Computed values

defect chalcopyrite CdGa2Te4 (I-4)
functional: HSE06
computed bandgap: 2.02 eV

cesium actinium uranium sulfide Cs$_{3}$AcU$_{2}$S$_{9}$ (P-3m1)
functional: HSE06
computed bandgap: 1.36 eV

AsBeHRb$_{2}$ (P2$_{1}$/m)
functional: r2SCAN+rVV10
computed bandgap: 2.03 eV

potassium gallium hydride KGaH$_{2}$ (Pnma)
functional: HSE06
computed bandgap: 2.30 eV

cesium rubidium neptunium fluoride CsRb$_{2}$NpF$_{6}$ (C2/m)
functional: HSE06
computed bandgap: 2.09 eV

rubidium platinum telluride Rb$_{2}$PtTe$_{2}$ (Immm)
functional: HSE06
computed bandgap: 1.70 eV

KAsO$_{3}$ (potassium metaarsenate) (Pbcn)
functional: HSE06
computed bandgap: 5.32 eV

terbium tin iodide Tb$_{2}$SnI$_{2}$ (R-3m)
functional: HSE06
remark: 4f levels left out
computed bandgap: 0.22 eV